Simulation summary

BaHfIrAl (F-43m, #216)
functional: r2SCAN
remark: doubtful
density: 10.91 g/cm³

CdHgSeTe (R3m, #160), biaxially strained by +1% in the (0001) plane
functional: Stillinger-Weber (force field)
lowest optical phonon at the zone centre (negative if imaginary): 32.93 cm⁻¹

BaMgAu2Ga2 (P-3m1, #164)
functional: PBEsol
remark: without LO-TO splitting
highest zone-center phonon frequency: 226 cm-1

CuCNSe (R3m, #160)
functional: PET-OMAD-S (machine-learned potential)
remark: without LO-TO splitting
highest zone-center phonon frequency: 2162 cm-1